First-principles data

Formula; System; Method; Remark; Result
asymmetric 61.9° grain boundary (1 -5 5)/(-7 -1 1) (Σ17) in CsCl-type RuAl; -; LAK + Landauer transport; "the same calculation in r2SCAN missed its lab check on pure metals' clean boundaries; a lower structure may exist"; "specific resistance (resistance × area) 2.29 fΩ m²; 1 − T̄ for electrons incident from the (1 5̄ 5) grain (T̄ = mean transmission probability) 76.0 %; 1 − T̄ for electrons incident from the (7̄ 1̄ 1) grain (T̄ = mean transmission probability) 74.3 %; Landauer–Büttiker conductance per unit area 0.3279 ×10¹⁵ S/m²"
amorphous SiO2 with 2.1 OSiMe3 and 2.1 OH per nm²; "O atom (in O4Ru; bonded to Ru, and to Si of the surface) of reacted RuO4 (turned into CH3O4Ru (with CH3 from the slab, on Si)), coverage 0.69 per nm²"; r²SCAN+rVV10; "one small patch, and a learned potential made the glass; the surface is metastable, as it has a lower form; other products may be lower"; "length of the O–Ru bond 1.90 angstrom; length of the O-Si bond to the substrate 1.67 angstrom; perpendicular height above the outermost heavy atom of the adsorbate-free substrate -1.5 angstrom"
a shorted capacitor of polar (Pca21) HfO2 (001) between Mo-ended MoN(0001) electrodes; 8 cation planes thick, NiAs-type MoN strained to fit the film, abrupt single-domain model, polarization counted from cubic fluorite; PBEsol with a finer k-mesh on r²SCAN+rVV10 geometries; "the same calculation in HSE06 missed its lab check; the electrode is strained by up to 5.7%"; "Φn (P pointing away from the interface) 1.47 eV; n-type Schottky barrier with polarisation pointing towards the interface 1.89 eV; hole SBH at the interface on the tail side of the polarization vector 2.94 eV; hole Schottky barrier height with polarization pointing toward the interface 2.52 eV"
amorphous sp²-bonded BN; one H2 molecule, at one cell's lowest site, centred 2.99 Å from the nearest atom of the undisturbed glass, closest contact H to N 2.99 Å, at rest; r²SCAN+rVV10; "the glass is a bond-switching model; for the intact gas, which may also react with the glass"; "overall charge on the molecule by Bader partitioning -0.01 e; length of the intramolecular bond (r_intra) 0.748 angstrom; largest atomic displacement u_max (glass atoms only) 0.01 angstrom; host strain energy 0.00 eV"